Computed values

LaCuAu₂ [#15] was studied in r²SCAN, where its nearest-neighbour bond length d(Cu–Au) equals 2.59 Å and its nearest-neighbour bond length d(La–Au) equals 3.12 Å.